HSE06 run on monoclinic HfO2, (S(O)–N(i)) defect complex (remark: S_O–N_i(-3) may not be converged; S_O–N_i can rearrange into a lower defect; a level of S_O–N_i may be missing) finished: metastable (-2/-3) CTL above the VBM = 3.59 eV, metastable (-2/-3) CTL below the CBM = 2.10 eV